Crystal & System & Theory & Remark & Solution energy (taking up hexagonal La2O3 and H2O and giving off monoclinic HfO2) [eV per La] \\
\hline
slab model of the orthorhombic Pca21 HfO2 (010) surface (free-standing, 6 cation layers) & polar axis c, 2×1 cell, bare, doped with 1 La for Hf and 1 interstitial H per 53 Å² cell, dopants in the second cation layer at the face with the higher vacuum level before doping & one-shot HSE06 on r²SCAN+rVV10 orbitals and geometries & not checked against measurements & -0.837 \\